Calculated properties

compound; space group; functional; formation energy from the elements [eV atom⁻¹]
BaPd2Ag; R-3m, no. 166; r2SCAN; -0.4
Y2Rh5InB2; P4/mbm, no. 127; r2SCAN; -0.8